[r2SCAN meta-GGA] Hf4ZrRh (space group P4/mmm), (110) surface, 4.5 Å film: ⟨d_NN⟩ = 2.777 angstrom, distance between the top and bottom atomic planes of the slab = 2.163 angstrom, minimum interatomic distance = 2.609 angstrom
[MACE-MPA-0 (machine-learned potential)] CoAuCu4Sn6 (space group P-3m1): isotropic shear modulus μ (Hill approximation) = 26.78 GPa, Young's modulus (Voigt–Reuss–Hill average) = 72.01 GPa, elastic constant C11 = 107.1 GPa, elastic constant C12 = 68.42 GPa, elastic constant C13 = 54.03 GPa, elastic constant C33 = 126.8 GPa
[HSE06 hybrid DFT] Y3Zn2Ga (space group P4/mmm), (110) surface, 5.0 Å film: density of states within about 0.2 eV of the Fermi energy = 0.919 states/eV per atom
[DFT (PBEsol)] In2Al2AsSb3 (space group P1), (010) surface, 11.0 Å thin film: ionization potential = 4.8 eV
[PBEsol0] Na4Cd4P2BiSb (space group Pm) (remark: doubtful: it includes the strain energy of another functional's geometry): energy of mixing ΔE_mix (reference states: Na2Cd2PSb and Na2Cd2PBi, both in space group R3m) = 3.193 meV atom⁻¹
[r2SCAN+rVV10] SrB2MnO6 (space group R-3), neutral Sr vacancy defect, 40 atoms/cell: total magnetic moment per cell = 10 μB, largest atomic spin magnetic moment = 2.727 μB
[DFT-LDA] MgZn3SeTe3 (space group Cm), neutral antisite Se on the Te sublattice (next to 2 Mg and 2 Zn), 32-atom simulation cell, with respect to the elemental phases (remark: doubtful: it includes the strain energy of another functional's geometry): E_f = -0.6 eV
[PET-OMAD-S (machine-learned potential)] Ti4C2PSe (space group P-6m2), (11-20) surface, 6.4 Å thin film: specific surface energy = 2.4 J/m^2
[r2SCAN meta-GGA] KCuH2 (space group I-42d), Zn substituting for Cu, 1 in 8: calculated max. energy gap near E_F = 2.251 eV, calculated energy gap between occupied and unoccupied states = 0.000 eV
[r2SCAN meta-GGA] Hf2TaAg (space group Ama2): ρ_calc = 13.83 g/cm3, ⟨d_NN⟩ = 2.750 angstrom, cell length a = 5.386 angstrom, lattice parameter b = 7.611 angstrom, c = 7.569 angstrom, mean Ta–neighbor distance (14 nearest neighbors) = 3.116 angstrom
[DFT-LDA] In3B3P5As (space group P3m1), Ga substituting for B (next to 3 As and 1 P), 1 in 9: density of states within about 0.4 eV of the Fermi energy = 0.110 states/eV per atom
[r2SCAN meta-GGA] La6GeSe5 (space group C2/m), (010) surface, 19.3 Å thin film: density of states within about 0.2 eV of the Fermi energy = 0.499 states/eV per atom
[HSE06 hybrid DFT] La3RuSn (space group P2_1/m), (010) surface, 10.9 Å thin film: electron work function = 2.1 eV
[HSE06 hybrid DFT] RuPt2CuAl2 (space group P-4m2), neutral Cu interstitial, 24-atom cell: density of states within about 0.4 eV of the Fermi energy = 0.414 states/eV per atom
[r2SCAN-L] MAX-phase Mo2GaC, Co replacing Mo, 1 out of 16 (remark: doubtful: it includes the strain energy of another functional's geometry): substitution energy E_sub = 0.5 eV
[DFT (PBEsol)] HgSbP (space group P3m1), (11-20) surface, 5.8 Å thin film: CBM depth below vacuum = 3.9 eV